First-principles data

Task: estimate the PBEsol result for Fe₂PtPd₄Ni₅ (#6) ((001) plane strained biaxially by +1.5%).
Answer: maximum distance from Pd to its first-shell neighbors 2.774 Å and out-of-plane strain ε⊥ for the (001) orientation -1.332 %

Task: estimate the PBEsol result for Ta₂WMoCo₈ (#156).
Answer: incompressibility 289 GPa